Compound	System	Functional	Result
the third transition state in the aqueous cleavage of the Ti-N bond of Ti(OH)3-NH2 (a cluster model of the oxidised surface of a nitride of Ti) by H3PO4	3 further explicit waters, etchant at 1 mol/L, a path on which the metal first binds the new group; at this point: Ti-N breaks and H transfer	ωB97M-V/SMD//B3LYP-D4	Ti-N WBO (bond to leaving group) 0.08; IAO charge on the central Ti atom 1.48 e; IAO partial charge of the leaving nitrogen atom -0.86 e
the first intermediate in the aqueous cleavage of the Ti-N bond of Ti(OH)3-NH2 (a cluster model of the oxidised surface of a nitride of Ti) by HF2⁻	3 further explicit waters, etchant at 1 mol/L, a path on which the metal first binds the new group; at this point: with the bond whole and a new group other than water on the metal	ωB97M-V/SMD//B3LYP-D4	Ti-N WBO (bond to leaving group) 0.38; IAO charge on the central Ti atom 1.43 e; IAO partial charge of the leaving nitrogen atom -0.80 e; WBI(Ti–F, new bond) 0.56